Calculated properties

According to DFT-r2SCAN, Y on Hf's site in HfZrO4 (space group Pc) (polar orthorhombic phase, Hf and Zr in alternate (001) planes, charge -1, atom: O with 1 Zr at 2.06 Å, 1 Hf at 2.07 Å and 1 Y at 2.16 Å, 2.2 Å from the defect) has a Bader charge of O (ground state) of -1.34 e and a change in the Bader charge of O (from the perfect crystal) of -0.02 e.
According to r²SCAN + Landauer transport, Ag at the Σ9 (221)[1-10] symmetric tilt grain boundary in bcc Mo (sitting substitutionally on Mo positions, solute excess counted as 1.12 solute atoms per nm²) (remark: this method missed its lab check on pure metals' clean boundaries; may not be converged) has a specific resistance added to the clean boundary's of -0.005 fΩ m², a specific resistance of 0.889 fΩ m², a mean electron reflection probability of 51.5 % and a Landauer conductance per area of 0.5798 ×10¹⁵ S/m².
According to PBE0-D3(BJ) on r²SCAN+rVV10 geometries, one NH3 molecule in low-density a-SiO2 (diffusion bottleneck in a single cell, its center 2.79 Å from the closest atom of the guest-free glass, closest contact d(H–O) = 2.28 Å) (remark: not checked against measurements; the glass is a bond-switching model; what the saddle joins is unconfirmed; the top is approximate, as no saddle converged) has a barrier to permeation (highest point of the easiest path through the glass, relative to the free gas) of -0.20 eV and a barrier to diffusion (highest point of the easiest path through the glass, relative to the lowest site) of 0.78 eV.
According to ωB97M-V//ωB97X-D3(BJ), the CHF2CFOCH2CF3 + F channel of gas-phase CF3CH2OCF2CHF2 dissociation (parent molecule: 1,1,2,2-tetrafluoroethyl 2,2,2-trifluoroethyl ether) (remark: not checked against measurements) has a bond dissociation energy at 0 K of 5.26 eV.
According to scalar-relativistic r²SCAN, the fluorine–magnesium neutral-atom pair in isolation (lowest state found, head-on (180° c.m. scattering), c.m. energies) (remark: not checked against measurements) has a distance of closest approach (at 1000 eV) of 0.315 Å and a distance of closest approach (at 3000 eV) of 0.1839 Å.
At the transition-state theory on ωB97M-V//r²SCAN+rVV10 with a CCSD(T) cluster correction level, the reaction SiH4(g) + H* → SiH3* + H2(g) (exchange with a surface group; the molecule's Si atom gives one of its own H atoms to the leaving group, and takes the surface's) at a surface Ge atom on H/Ge(001)-(2×1) (surface cell area 2.56 nm²) (remark: not checked against measurements) shows a log10 of the rate of crossing the barrier in s⁻¹ (from the gas at 1 Torr, per free site, 300 °C) of -15.3, a log10 of the rate of crossing the barrier in s⁻¹ (from the gas at 1 Torr, per free site, 400 °C) of -12.1, a log10 of the rate of crossing the barrier in s⁻¹ (from the gas at 1 Torr, per free site, 500 °C) of -9.8, a log10 of the rate constant of crossing the barrier in s⁻¹ (from the adsorbed state, 300 °C) of -8.4, a log10 of the rate constant of crossing the barrier in s⁻¹ (from the adsorbed state, 400 °C) of -5.0 and a log10 of the rate constant of crossing the barrier in s⁻¹ (from the adsorbed state, 500 °C) of -2.6.
At the r²SCAN+rVV10//rev-vdW-DF2 level, CCCC/C54-TiSi2(111) (Si-terminated) (remark: the same calculation in rev-vdW-DF2 missed its lab check; the surface itself rearranges) shows a formation energy (against CH4(g) and H2(g)) of 7.96 eV.
According to scalar-relativistic MP2, the helium–nickel neutral-atom pair in isolation (lowest state found, head-on (180° c.m. scattering), c.m. energies) (remark: not checked against measurements) has a distance of closest approach (at 1 eV) of 1.453 Å, a distance of closest approach (at 10 eV) of 0.934 Å, a distance of closest approach (at 30 eV) of 0.741 Å, a distance of closest approach (at 100 eV) of 0.526 Å, a distance of closest approach (at 300 eV) of 0.3613 Å and a distance of closest approach (at 1000 eV) of 0.2213 Å.